* AlInPAs (space group R3m): GLLB-SC CBM effective mass 0.11 m_e
* In$_3$GaTeSeS$_2$ (space group P3m1), 3 + 3 superlattice: r2SCAN+D3(BJ) CBM effective mass 0.20 m_e
* cesium rubidium gold telluride (CsRbAu$_2$Te$_2$) (space group Pmm2), 1 + 1 superlattice: LDA CBM effective mass 0.38 m_e
* Sn2Ge2TeSSe2 (space group Pm), 2 + 2 superlattice: rev-vdW-DF2 (remark: doubtful: the gap is so narrow that the bands may be inverted) CBM effective mass 0.22 m_e
* Ca$_2$TeSe (space group P4/nmm), 4 + 4 superlattice: PBE (remark: doubtful) CBM effective mass 0.33 m_e
* indium gallium aluminum arsenide (InGa$_2$AlAs$_4$) (space group Pm): PBEsol+D3(BJ) CBM effective mass 0.03 m_e
* WMoSe$_2$S$_2$ (space group P-6m2), 2 + 2 superlattice: rev-vdW-DF2 CBM effective mass 0.64 m_e
* BaSrZrSnO$_6$ (space group P4mm), 1 + 1 superlattice: PBE CBM effective mass 0.31 m_e
* CdHgS2 (space group Pca21), 2 + 2 superlattice: r2SCAN CBM effective mass 0.08 m_e
* copper silver aluminum selenide (CuAgAl$_2$Se$_4$) (space group I-4), 1 + 1 superlattice: LDA CBM effective mass 0.10 m_e
* Sn4TeSeS6 (space group C2), 2 + 2 superlattice: PBEsol CBM effective mass 0.25 m_e
* BaSrCa$_2$N$_2$Cl$_2$ (space group R3m), 2 + 2 superlattice: PBE CBM effective mass 1.08 m_e
* Zn$_2$SeTe (space group P-4m2): PBEsol CBM effective mass 0.09 m_e
* Ti$_2$Pt$_2$GeSi (space group P-4m2): revTPSS (remark: doubtful) CBM effective mass 0.56 m_e
* 3R-MoSSe: PBE+D3(BJ) CBM effective mass 0.59 m_e
* NaBiTeSe (space group P3m1), 1 + 1 superlattice: PBEsol CBM effective mass 0.53 m_e
* Ga$_2$AsP (space group P-4m2): r2SCAN CBM effective mass 0.09 m_e
* strontium sulfide (SrS$_2$) (space group I4/mmm): r2SCAN CBM effective mass 1.09 m_e
* Mg$_3$AsP (space group Cmme), 1 + 1 superlattice: PBE CBM effective mass 0.29 m_e
* scandium gallium oxide (ScGaO$_3$) (space group R3c): PBEsol CBM effective mass 0.48 m_e
* Al$_2$PAs (space group R3m): r2SCAN CBM effective mass 0.32 m_e
* In$_2$AlGaP$_2$As$_2$ (space group Pm), 3 + 3 superlattice: LDA CBM effective mass 0.06 m_e
* Ga$_3$P$_2$As (space group P-4m2): PBEsol (remark: doubtful) CBM effective mass 0.15 m_e
* Mg$_3$Zn$_3$S$_2$Se$_4$ (space group P-4m2), 1 + 1 superlattice: PBEsol CBM effective mass 0.16 m_e